Calculations on LaAgAs2 (space group P4/nmm) with DFT (r2SCAN) yield a cell volume per atom of 22.7 Å3/atom.
With hybrid DFT (HSE06), we obtain for Cs3Pb2F9 (space group R3m) a computed band gap Eg of 2.93 eV.
Calculations on Ba3WB2O9 (space group Cm) with DFT (r2SCAN) yield a cell volume per atom of 15.1 Å3/atom.
With DFT-PBEsol, we obtain for SrRh3Ga2 (space group P6/mmm) a cell volume per atom of 17.3 Å3/atom.